Calculations on CrFeRu2 (P4/mmm, #123) with DFT (r2SCAN) yield a wavelength of the dip in R(λ) of 670 nm and a reflectance R(λ_dip) of 64 %.